DFT results

monoclinic HfO2 in P21/c, In on Hf's site next to Nb on Hf's site, net spin 1 μB at charge +1 and 0 μB at charge 0 | HSE06 + one-dimensional multiphonon theory (remark: the host also self-traps holes; from an extrapolated curve; such values missed their lab check badly, and real capture can be far faster) | σ_p(T = 300 K) for direct multiphonon capture of a hole at a defect of charge 0 1.3e-15 cm² | σ_p(T = 150 K) for direct multiphonon capture of a hole at a defect of charge 0 2.9e-16 cm² | σ_p(T = 450 K) for direct multiphonon capture of a hole at a defect of charge 0 2.6e-15 cm² | direct multiphonon rate coefficient for hole capture at T = 300 K into the defect with initial charge q = 0 8.4e-09 cm³/s | local Arrhenius activation energy of the cross-section for capturing a hole at charge 0, near 300 K 0.05 eV
beta-silicon nitride, P dopant on a Si site adjacent to a P dopant on a Si site (P_Si–P_Si), net spin 1 μB at charge -1 and 0 μB at charge -2 | r2SCAN + one-dimensional multiphonon theory with HSE06 coupling (remark: it has rearranged away from the named sites; one charge is never the lowest (negative U); other routes probably dominate; such values missed their lab check badly, and real capture can be far faster) | σ_p(T = 300 K) for direct multiphonon capture of a hole at a defect of charge -2 4.4e-22 cm²
cubic yttrium oxide, N dopant on an O site (N_O), net spin 1 μB at charge 0 and 0 μB at charge -1 | HISS + one-dimensional multiphonon theory with HSE06 coupling (remark: such values missed their lab check badly, and real capture can be far faster) | direct multiphonon electron capture cross-section at 300 K, charge state 0 1.2e-24 cm²
rutile SnO2 in P42/mnm, vacancy of O, net spin 0 μB at charge +2 and 1 μB at charge +1 | DD-r2SCAN + one-dimensional multiphonon theory with HSE06 coupling (remark: from an extrapolated curve; near or past the s-wave limit, so it only shows fast capture; such values missed their lab check badly, and real capture can be far faster) | direct multiphonon electron capture cross-section at 300 K, charge state +2 8.3e-12 cm²
c-indium oxide, Mg dopant on an In site (Mg_In), on the In site with 6 O neighbours at a mean 2.19 Å, net spin 2 μB at charge +1 and 1 μB at charge 0 | r2SCAN + one-dimensional multiphonon theory with HSE06 coupling (remark: the same atoms are lower as another defect; one charge would lose its carrier to a band; the host also self-traps holes; from an extrapolated curve; such values missed their lab check badly, and real capture can be far faster) | σ_p(T = 300 K) for direct multiphonon capture of a hole at a defect of charge 0 1.4e-17 cm²
hexagonal lanthanum oxide, Ge dopant on a La site (Ge_La), net spin 0 μB at charge -1 and 1 μB at charge -2 | HSE06 + one-dimensional multiphonon theory (remark: one charge is never the lowest (negative U); one vibration describes it poorly; from an extrapolated curve; such values missed their lab check badly, and real capture can be far faster) | direct multiphonon electron capture cross-section at 300 K, charge state -1 3.8e-23 cm² | direct multiphonon electron capture cross-section at 450 K, charge state -1 7.5e-21 cm² | electron trapping coefficient at 300 K via direct multiphonon emission, trap charge state -1 prior to capture 4.4e-16 cm³/s | E_a of the electron capture cross section around 300 K, defect initially in charge state -1 0.40 eV
alpha-gallium nitride, P dopant on a N site adjacent to the F interstitial (P_N–F_i), net spin 1 μB at charge +2 and 0 μB at charge +1, in a metastable form at charge +1 | DD-r2SCAN + one-dimensional multiphonon theory with HSE06 coupling (remark: it has rearranged away from the named sites; one charge is never the lowest (negative U); depends on where the coupling is taken; such values missed their lab check badly, and real capture can be far faster) | σ_p(T = 300 K) for direct multiphonon capture of a hole at a defect of charge +1 5.4e-22 cm²
zinc-blende ZnSe in F-43m, Ge on Zn's site, net spin 0 μB at charge +2 and 1 μB at charge +1 | HSE06 + one-dimensional multiphonon theory (remark: other routes probably dominate; depends on where the coupling is taken; such values missed their lab check badly, and real capture can be far faster) | σ_p(T = 300 K) for direct multiphonon capture of a hole at a defect of charge +1 2.8e-22 cm² | σ_p(T = 150 K) for direct multiphonon capture of a hole at a defect of charge +1 3.3e-24 cm² | σ_p(T = 450 K) for direct multiphonon capture of a hole at a defect of charge +1 2.5e-21 cm² | direct multiphonon rate coefficient for hole capture at T = 300 K into the defect with initial charge q = +1 3.4e-15 cm³/s | local Arrhenius activation energy of the cross-section for capturing a hole at charge +1, near 300 K 0.15 eV
zinc-blende GaAs in F-43m, Cu on Ga's site, net spin 1 μB at charge -1 and 0 μB at charge -2 | HSE06 + one-dimensional multiphonon theory (remark: from an extrapolated curve; other routes probably dominate; such values missed their lab check badly, and real capture can be far faster) | σ_p(T = 300 K) for direct multiphonon capture of a hole at a defect of charge -2 3.4e-19 cm² | σ_p(T = 150 K) for direct multiphonon capture of a hole at a defect of charge -2 3.3e-21 cm² | σ_p(T = 450 K) for direct multiphonon capture of a hole at a defect of charge -2 7.7e-18 cm² | direct multiphonon rate coefficient for hole capture at T = 300 K into the defect with initial charge q = -2 5.3e-12 cm³/s | local Arrhenius activation energy of the cross-section for capturing a hole at charge -2, near 300 K 0.20 eV
wurtzite zinc oxide in No. 186, P dopant on an O site (P_O), net spin 1 μB at charge +4 and 0 μB at charge +3 | HSE06 + one-dimensional multiphonon theory (remark: it has rearranged away from the named sites; one charge is never the lowest (negative U); the same atoms are lower as another defect; an unsure charge correction; one vibration describes it poorly; the repulsion is overstated; such values missed their lab check badly, and real capture can be far faster) | σ_p(T = 300 K) for direct multiphonon capture of a hole at a defect of charge +3 5e-23 cm² | σ_p(T = 450 K) for direct multiphonon capture of a hole at a defect of charge +3 5e-22 cm² | direct multiphonon rate coefficient for hole capture at T = 300 K into the defect with initial charge q = +3 4.5e-16 cm³/s | local Arrhenius activation energy of the cross-section for capturing a hole at charge +3, near 300 K 0.16 eV
diamond cubic silicon in No. 227, In substitutional adjacent to the Fe interstitial (In_Si–Fe_i), net spin 4 μB at charge +1 and 3 μB at charge 0 | HISS + one-dimensional multiphonon theory with HSE06 coupling (remark: from an extrapolated curve; such values missed their lab check badly, and real capture can be far faster) | σ_p(T = 300 K) for direct multiphonon capture of a hole at a defect of charge 0 6.3e-17 cm²
m-zirconia, Pd dopant on a Zr site (Pd_Zr), net spin 2 μB at charge +2 and 1 μB at charge +1, in a metastable form at charge +1 | DD-r2SCAN + one-dimensional multiphonon theory with HSE06 coupling (remark: the same atoms are lower as another defect; the host also self-traps holes; such values missed their lab check badly, and real capture can be far faster) | σ_p(T = 300 K) for direct multiphonon capture of a hole at a defect of charge +1 2.5e-17 cm²
zincblende SiGe, C dopant on a Si site adjacent to the H interstitial (C_Si–H_i), an ordered alloy, net spin 1 μB at charge 0 and 0 μB at charge -1, in a metastable form at charge -1 | HSE06 + one-dimensional multiphonon theory (remark: the same atoms are lower as another defect; from an extrapolated curve; other routes probably dominate; such values missed their lab check badly, and real capture can be far faster) | σ_p(T = 300 K) for direct multiphonon capture of a hole at a defect of charge -1 1.7e-20 cm² | σ_p(T = 150 K) for direct multiphonon capture of a hole at a defect of charge -1 7.7e-24 cm² | σ_p(T = 450 K) for direct multiphonon capture of a hole at a defect of charge -1 7.7e-19 cm² | direct multiphonon rate coefficient for hole capture at T = 300 K into the defect with initial charge q = -1 3e-13 cm³/s | local Arrhenius activation energy of the cross-section for capturing a hole at charge -1, near 300 K 0.27 eV
zincblende gallium phosphide in No. 216, As dopant on a Ga site (As_Ga), net spin 1 μB at charge +1 and 0 μB at charge 0 | HSE06 + one-dimensional multiphonon theory (remark: other routes probably dominate; such values missed their lab check badly, and real capture can be far faster) | direct multiphonon electron capture cross-section at 300 K, charge state +1 2.7e-24 cm² | direct multiphonon electron capture cross-section at 450 K, charge state +1 1.4e-22 cm² | electron trapping coefficient at 300 K via direct multiphonon emission, trap charge state +1 prior to capture 5.2e-17 cm³/s | E_a of the electron capture cross section around 300 K, defect initially in charge state +1 0.23 eV
β-gallium oxide, Ca dopant on a Ga site adjacent to a missing Ga atom (Ca_Ga–v_Ga), on the Ga site with 4 O neighbours at a mean 1.84 Å and the Ga site with 6 O neighbours at a mean 2.00 Å, net spin 2 μB at charge 0 and 1 μB at charge -1 | HSE06 + one-dimensional multiphonon theory (remark: the same atoms are lower as another defect; from an extrapolated curve; such values missed their lab check badly, and real capture can be far faster) | direct multiphonon electron capture cross-section at 300 K, charge state 0 3.1e-20 cm² | direct multiphonon electron capture cross-section at 150 K, charge state 0 7.8e-21 cm² | direct multiphonon electron capture cross-section at 450 K, charge state 0 1.1e-19 cm² | electron trapping coefficient at 300 K via direct multiphonon emission, trap charge state 0 prior to capture 6.9e-13 cm³/s | E_a of the electron capture cross section around 300 K, defect initially in charge state 0 0.07 eV
alpha-alumina, Zn dopant on an Al site (Zn_Al), net spin 1 μB at charge 0 and 0 μB at charge -1 | HSE06 + one-dimensional multiphonon theory (remark: the carrier changes its orbital on the way; from an extrapolated curve; near or past the s-wave limit, so it only shows fast capture; such values missed their lab check badly, and real capture can be far faster) | σ_p(T = 300 K) for direct multiphonon capture of a hole at a defect of charge -1 2.4e-13 cm² | σ_p(T = 150 K) for direct multiphonon capture of a hole at a defect of charge -1 4.6e-13 cm² | σ_p(T = 450 K) for direct multiphonon capture of a hole at a defect of charge -1 1.6e-13 cm² | direct multiphonon rate coefficient for hole capture at T = 300 K into the defect with initial charge q = -1 1.9e-06 cm³/s | local Arrhenius activation energy of the cross-section for capturing a hole at charge -1, near 300 K -0.02 eV
B1 magnesium oxide, Zr dopant on a Mg site (Zr_Mg), net spin 1 μB at charge +1 and 2 μB at charge 0 | HISS + one-dimensional multiphonon theory with HSE06 coupling (remark: the carrier changes its orbital on the way; from an extrapolated curve; other routes probably dominate; such values missed their lab check badly, and real capture can be far faster) | direct multiphonon electron capture cross-section at 300 K, charge state +1 1.6e-18 cm²
h-BN in P63/mmc, Mg on B's site, net spin 2 μB at charge +1 and 1 μB at charge 0 | HSE06 + one-dimensional multiphonon theory (remark: it has rearranged away from the named sites; such values missed their lab check badly, and real capture can be far faster) | σ_p(T = 300 K) for direct multiphonon capture of a hole at a defect of charge 0 2.9e-15 cm² | σ_p(T = 150 K) for direct multiphonon capture of a hole at a defect of charge 0 3.3e-15 cm² | σ_p(T = 450 K) for direct multiphonon capture of a hole at a defect of charge 0 2.9e-15 cm² | direct multiphonon rate coefficient for hole capture at T = 300 K into the defect with initial charge q = 0 2.1e-08 cm³/s | local Arrhenius activation energy of the cross-section for capturing a hole at charge 0, near 300 K 0.00 eV
cubic boron arsenide, vanadium dopant on a B site, net spin 2 μB at charge 0 and 3 μB at charge -1, in a metastable form at charge -1 | r2SCAN + one-dimensional multiphonon theory with HSE06 coupling (remark: one charge would lose its carrier to a band; such values missed their lab check badly, and real capture can be far faster) | direct multiphonon electron capture cross-section at 300 K, charge state 0 4.4e-17 cm²
4H-silicon carbide, P dopant on a Si site adjacent to a missing C atom (P_Si–v_C), on the quasi-cubic site of C and the quasi-cubic site of Si, net spin 1 μB at charge +2 and 0 μB at charge +1, in a metastable form at charge +1 | r2SCAN + one-dimensional multiphonon theory with HSE06 coupling (remark: other routes probably dominate; such values missed their lab check badly, and real capture can be far faster) | direct multiphonon electron capture cross-section at 300 K, charge state +2 2.5e-24 cm² | σ_p(T = 300 K) for direct multiphonon capture of a hole at a defect of charge +1 8.4e-22 cm²
monoclinic InGaZnO4 (IGZO) in No. 10, N dopant on an O site adjacent to Zn on the Ga site (N_O–Zn_Ga), with its cations ordered, on the O site with 2 Ga + 2 Zn neighbours at a mean 1.99 Å, net spin 2 μB at charge 0 and 1 μB at charge -1, in a metastable form at charge -1 | HISS + one-dimensional multiphonon theory with HSE06 coupling (remark: one charge is never the lowest (negative U); the pair isn't bound at some charges; other routes probably dominate; depends on where the coupling is taken; such values missed their lab check badly, and real capture can be far faster) | direct multiphonon electron capture cross-section at 300 K, charge state 0 4.7e-21 cm²
anatase TiO2 in I41/amd, Ni on Ti's site, net spin 0 μB at charge 0 and 1 μB at charge -1 | HSE06 + one-dimensional multiphonon theory (remark: the same atoms are lower as another defect; the host also self-traps holes; other routes probably dominate; such values missed their lab check badly, and real capture can be far faster) | σ_p(T = 300 K) for direct multiphonon capture of a hole at a defect of charge -1 1.8e-17 cm² | σ_p(T = 150 K) for direct multiphonon capture of a hole at a defect of charge -1 3.5e-17 cm² | σ_p(T = 450 K) for direct multiphonon capture of a hole at a defect of charge -1 1.2e-17 cm² | direct multiphonon rate coefficient for hole capture at T = 300 K into the defect with initial charge q = -1 1.7e-10 cm³/s | local Arrhenius activation energy of the cross-section for capturing a hole at charge -1, near 300 K -0.03 eV
diamond-cubic germanium in No. 227, C substitutional adjacent to a P substitutional (C_Ge–P_Ge), net spin 1 μB at charge 0 and 0 μB at charge -1 | HISS + one-dimensional multiphonon theory with HSE06 coupling (remark: the pair isn't bound at some charges; from an extrapolated curve; other routes probably dominate; such values missed their lab check badly, and real capture can be far faster) | σ_p(T = 300 K) for direct multiphonon capture of a hole at a defect of charge -1 3.6e-23 cm²
cubic diamond (carbon), Cl substitutional (Cl_C), net spin 2 μB at charge -1 and 1 μB at charge -2 | HSE06 + one-dimensional multiphonon theory (remark: the carrier changes its orbital on the way; such values missed their lab check badly, and real capture can be far faster) | direct multiphonon electron capture cross-section at 300 K, charge state -1 3.9e-19 cm² | direct multiphonon electron capture cross-section at 150 K, charge state -1 4.5e-20 cm² | direct multiphonon electron capture cross-section at 450 K, charge state -1 9.9e-19 cm² | electron trapping coefficient at 300 K via direct multiphonon emission, trap charge state -1 prior to capture 6.6e-12 cm³/s | E_a of the electron capture cross section around 300 K, defect initially in charge state -1 0.07 eV
cubic cadmium telluride, Os dopant on a Cd site (Os_Cd), net spin 0 μB at charge +2 and 1 μB at charge +1 | HSE06 + one-dimensional multiphonon theory (remark: such values missed their lab check badly, and real capture can be far faster) | σ_p(T = 300 K) for direct multiphonon capture of a hole at a defect of charge +1 3e-16 cm² | σ_p(T = 150 K) for direct multiphonon capture of a hole at a defect of charge +1 5.9e-17 cm² | σ_p(T = 450 K) for direct multiphonon capture of a hole at a defect of charge +1 5.1e-16 cm² | direct multiphonon rate coefficient for hole capture at T = 300 K into the defect with initial charge q = +1 3.9e-09 cm³/s | local Arrhenius activation energy of the cross-section for capturing a hole at charge +1, near 300 K 0.04 eV
HfZrO4 (HZO) in No. 7, C dopant on an O site (C_O), on the O site with 2 Hf + 2 Zr neighbours at a mean 2.19 Å, net spin 1 μB at charge +3 and 0 μB at charge +2 | DD-r2SCAN + one-dimensional multiphonon theory with HSE06 coupling (remark: it has rearranged away from the named sites; other routes probably dominate; such values missed their lab check badly, and real capture can be far faster) | direct multiphonon electron capture cross-section at 300 K, charge state +3 1.6e-21 cm²
zircon-type hafnium silicate, B dopant on a Si site (B_Si), net spin 2 μB at charge +1 and 1 μB at charge 0 | HSE06 + one-dimensional multiphonon theory (remark: the same atoms are lower as another defect; from an extrapolated curve; such values missed their lab check badly, and real capture can be far faster) | σ_p(T = 300 K) for direct multiphonon capture of a hole at a defect of charge 0 4.4e-15 cm² | σ_p(T = 150 K) for direct multiphonon capture of a hole at a defect of charge 0 4.5e-15 cm² | σ_p(T = 450 K) for direct multiphonon capture of a hole at a defect of charge 0 4.4e-15 cm² | direct multiphonon rate coefficient for hole capture at T = 300 K into the defect with initial charge q = 0 2.7e-08 cm³/s | local Arrhenius activation energy of the cross-section for capturing a hole at charge 0, near 300 K 0.00 eV
2H-molybdenum disulfide, H interstitial (H_i), net spin 0 μB at charge +1 and 1 μB at charge 0 | HSE06 + one-dimensional multiphonon theory (remark: one vibration describes it poorly; such values missed their lab check badly, and real capture can be far faster) | σ_p(T = 300 K) for direct multiphonon capture of a hole at a defect of charge 0 5.5e-15 cm² | σ_p(T = 150 K) for direct multiphonon capture of a hole at a defect of charge 0 6.7e-15 cm² | σ_p(T = 450 K) for direct multiphonon capture of a hole at a defect of charge 0 5.4e-15 cm² | direct multiphonon rate coefficient for hole capture at T = 300 K into the defect with initial charge q = 0 7.7e-08 cm³/s | local Arrhenius activation energy of the cross-section for capturing a hole at charge 0, near 300 K 0.00 eV
zinc-blende InP in F-43m, Bi on In's site, net spin 1 μB at charge +1 and 0 μB at charge 0 | HISS + one-dimensional multiphonon theory with HSE06 coupling (remark: other routes probably dominate; such values missed their lab check badly, and real capture can be far faster) | direct multiphonon electron capture cross-section at 300 K, charge state +1 5.2e-19 cm²
wurtzite AlN in P63mc, Zn on Al's site next to interstitial H, net spin 1 μB at charge -1 and 0 μB at charge -2 | HSE06 + one-dimensional multiphonon theory (remark: one charge is never the lowest (negative U); the pair isn't bound at some charges; such values missed their lab check badly, and real capture can be far faster) | direct multiphonon electron capture cross-section at 300 K, charge state -1 1.4e-18 cm² | direct multiphonon electron capture cross-section at 150 K, charge state -1 2.1e-19 cm² | direct multiphonon electron capture cross-section at 450 K, charge state -1 4.8e-18 cm² | electron trapping coefficient at 300 K via direct multiphonon emission, trap charge state -1 prior to capture 2.9e-11 cm³/s | E_a of the electron capture cross section around 300 K, defect initially in charge state -1 0.08 eV
tetragonal SrTiO3 in I4/mcm, Ni on Ti's site, net spin 0 μB at charge 0 and 1 μB at charge -1 | HISS + one-dimensional multiphonon theory with HSE06 coupling (remark: one charge is never the lowest (negative U); the carrier changes its orbital on the way; depends on the cell's size; may include a distortion of the host itself; other routes probably dominate; such values missed their lab check badly, and real capture can be far faster) | σ_p(T = 300 K) for direct multiphonon capture of a hole at a defect of charge -1 7.1e-16 cm²
zincblende aluminum arsenide in No. 216, missing Al atom (v_Al), net spin 3 μB at charge 0 and 2 μB at charge -1 | DD-r2SCAN + one-dimensional multiphonon theory with HSE06 coupling (remark: the spin is unsure; from an extrapolated curve; other routes probably dominate; such values missed their lab check badly, and real capture can be far faster) | σ_p(T = 300 K) for direct multiphonon capture of a hole at a defect of charge -1 1.4e-18 cm²